Calculated properties

transition-state theory on r2SCAN+rVV10 (no better than guessing on published processes) predicts that the initial uptake of bis(ethylcyclopentadienyl)ruthenium with no inhibitor on bare TiC(100) versus methylated amorphous SiO2 (a model of SiOCH), with 2.8 Si-CH3 and 1.4 OH per nm² (precursor pressure at the surface 10 Pa) (remark: this method missed its lab check on sticking probabilities; first steps on ideal surfaces, not a film's selectivity; one patch of a glass that a learned potential made; the limits are for a further step that takes 1 s or no time; the slab may have a lower form; this approach missed its lab check on selectivity; uptake on SiOCH may be too high) has a lower-bound log₁₀ uptake-rate ratio, TiC(100)/SiOCH, at 150 °C of 6.3, a lower-bound log₁₀ uptake-rate ratio, TiC(100)/SiOCH, at 250 °C of 7.5, a lower-bound log₁₀ uptake-rate ratio, TiC(100)/SiOCH, at 350 °C of 5.4, an upper limit of lg(R_TiC(100)/R_SiOCH) at T = 150 °C of 18.0, an upper limit of lg(R_TiC(100)/R_SiOCH) at T = 250 °C of 13.7 and an upper limit of lg(R_TiC(100)/R_SiOCH) at T = 350 °C of 10.7.